DFT results

We ran r2SCAN+SOC on the (110) surface of Mg3La4Ge in P4/mmm (8.3 Å film) and found that its workfunction is 3.2 eV.

We ran r2SCAN+SOC on the (010) face of Mg2LaPd in Cmcm (film thickness 10.4 Å) and found that its workfunction is 2.8 eV.

When the (010) face of YSc2PtGa3Ge2 in Amm2 (film thickness 5.9 Å) is calculated with hybrid DFT (HSE06) (remark: doubtful), the workfunction is 3.7 eV.

When the (001) surface of YRu4Sn6 in I-42m (4.9 Å film) is calculated with DFT (r2SCAN), the workfunction is 4.6 eV.

When the (110) face of Ir7Rh3 in C2/m (film thickness 11.0 Å) is calculated with OFR2, the workfunction is 5.3 eV.

We ran rev-vdW-DF2 on the (10-10) face of CuPd6AuSn4 in P-3m1 (film thickness 11.7 Å) and found that its workfunction is 4.7 eV.

We ran optB88-vdW on a (010) surface slab of PtCoGe (approximately 9 Å thick, indexed in the ordered unit cell, with Ir on the outermost Co sites) and found that its workfunction is 5.3 eV.

We ran optB88-vdW on a (100) surface slab of SrCa2Zn2 (roughly 9 angstroms thick, using the ordered phase's crystallographic axes) and found that its workfunction is 2.9 eV.